DFT results

| Compound | Theory | Remark | Thermochemical threshold energy at 0 K [eV] |
|---|---|---|---|
| gas-phase dissociative electron attachment e⁻ + Nb(O)H(OiPr)2 → Nb(O)H(OiPr)⁻ + OiPr | ωB97M-V//ωB97X-D3(BJ) | not checked against measurements; a ground state's spin is unsure | 3.76 |